## C5H3BrN2O2 (P1), under 4 GPa pressure
vdW-DF-cx results
remark: doubtful
hole conductivity effective mass (directional harmonic mean): 2.244 m_e

## C10H9BrN2O (P-1)
MS-B86bl results
hole conductivity effective mass (directional harmonic mean): 4.964 m_e